Simulation summary

amorphous InGaZnO4 (cooled at 3 K/ps), O atom (bonded to 1 In and 2 Ga at 1.83 to 2.16 Å) (the lower in coupling of 2 such), defect-free, quenched sample 1 | HSE06 on r²SCAN geometries (remark: such values missed their lab check; a learned potential made the glass) | C_Q(¹⁷O): 4.31 MHz